First-principles data

| Crystal | Theory | Remark | Exchange-mediated step-descent rate per path, 25 °C [s⁻¹] | Exchange-mediated step-descent rate per path, 100 °C [s⁻¹] | Exchange-mediated step-descent rate per path, 250 °C [s⁻¹] | Exchange-mediated step-descent rate per path, 400 °C [s⁻¹] |
|---|---|---|---|---|---|---|
| a single Ru adatom at a B step (with a triangular microfacet), with In in every third site of its edge, of Ru(0001) | transition-state theory on PBEsol | the same calculation in r2SCAN+rVV10 missed its lab check on barriers; the adatom is metastable, as it's lower once it enters or rearranges the surface; functionals disagree on its spin; the added element's arrangement is assumed; the prefactor is assumed, and may be tenfold off | 3.8e+07 | 3.7e+08 | 5.1e+09 | 2.2e+10 |